Calculated properties

bcc-W Σ19 (116)[1-10] symmetric tilt grain boundary containing B, 1.62 solute atoms per nm²; GGA-PBEsol (remark: the same calculation in r2SCAN missed its lab check); solute segregation energy from its most stable site in bulk W to the most favourable segregation site (negative for exothermic segregation) -4.00 eV